First-principles data

LDA predicts that Ga2NP in P3m1 (-3% biaxial strain in the (0001) plane) has a density of states within about 0.2 eV of the Fermi energy of 0.098 states/eV per atom.